compound, space group, system, functional, remark, electron affinity [eV]
Li5ReN4, Pmmn, "(010) slab, 13.4 Å film", LDA, -, 1.87
GaMoO4F, P4/nmm, "(100) slab, 13.6 Å film", r2SCAN, -, 4.92
PbAl2ZrO6, P-3m1, "(11-20) surface, 3.4 Å film", HISS+SOC, -, 1.96
Mg2SeI2, -, "Cl substituting for Se in a sheet, 1 in 9", HISS, -, 3.01
SrMgZn2F8, Cmmm, "(010) slab, 10.6 Å film", HLE17, -, 3.59
YScIn2N4, I-4m2, "(100) slab, 4.7 Å film", PBEsol, -, 3.06
Sr2HfTe4, Pbam, "(010) slab, 13.1 Å film", r2SCAN, -, 3.61
AgTeI, C2/m, "(100) slab, 10.9 Å film", HSE06, -, 4.89
PdTl2Br2Cl4, I4/mmm, "(100) slab, 10.4 Å film", PBEsol, -, 6.11
Sr2Zn2GeSn, P-6m2, "(11-20) surface, 4.5 Å film", PBEsol, -, 2.96
Ba5SnS6, C2/m, "(010) slab, 6.6 Å film", LDA, -, 2.32
Y2ScN3, P-3m1, "(11-20) surface, 10.0 Å film", r2SCAN+SOC, -, 2.11
Pt4S3Se5, -, sheet, HSE12s, doubtful, 4.07
CaMg2P2O8, P-3, "(10-11) surface, 7.7 Å film", r2SCAN, -, 1.74
Na2ZrTeO6, R-3, "(11-20) slab, 11.1 Å film", HSE06, -, 3.48
Ca2ZnNAs, P21/m, "(100) surface, 12.7 Å film", SOGGA, -, 1.83